First-principles data

crystal, space group, functional, remark, energy of mixing from Rb2SnCl6 and Rb2SnBr6 in the Fm-3m structure [meV/atom]
tetragonal Rb2SnBrCl5, I4mm, PBE+D3, doubtful: it includes the strain energy of another functional's geometry, 3.181